C4Te6 (space group P21/c) by HSE06+D3(BJ) → strong-absorption onset (α = 10 μm⁻¹) 1.335 eV, reflectance R at λ = 589 nm 39.64 %, refractive index n (λ = 589 nm) 3.502, k at 589 nm 1.714, refractive index n (λ = 193 nm) 1.909, k at 193 nm 1.690
TiZr2CN2 (space group P3m1, #156), +2.4% shear strain between [0001] and [1-100] by MGGAC → electronic density of states near the Fermi level (within about 0.2 eV) 0.311 states/eV per atom